Simulation summary

Calculations on an O atom (neighbours Ga at 1.82 Å (which has 4 O), Zn at 1.92 Å (4 O), Zn at 1.98 Å (3 O); 2.96 Å from the defect) at interstitial H (charge -1; as H on metal; nearest metals Zn at 1.6 Å, Zn at 1.7 Å, Ga at 2.7 Å, Zn at 3.1 Å and In at 3.1 Å) in amorphous InGaZnO4 of low density (5.24 g/cm³) with HSE06 ΔSCF on r2SCAN geometries (remark: not checked against measurements; a learned potential made the glass; usually not the lowest form at this charge; without the cell's charged background, about 0.2 eV higher per unit of positive charge) yield a XPS chemical shift ΔEb of the O 1s level relative to its mean in the defect-free film of -0.30 eV.
With ωB97M-V/SMD//B3LYP-D4, we obtain for aqueous-phase Si–H bond breaking induced by F⁻ in the SiH(SiH3)2–H cluster representing Si (3 further explicit waters, etchant at 1 mol/L, associative path) (remark: this method missed its lab check) a contribution of the gas-phase electronic energy to Δ‡G at T = 25 °C of 5.8 kJ mol⁻¹, a continuum solvation contribution to ΔG‡ at 25 °C of 58.6 kJ mol⁻¹, a ΔZPE‡ at 25 °C of 0.9 kJ mol⁻¹, a thermal enthalpy term ΔH‡_therm of the Gibbs energy of activation at 25 °C of -1.3 kJ mol⁻¹ and an entropic contribution (−TΔS‡) to the Gibbs free energy of activation at 25 °C of 53.5 kJ mol⁻¹.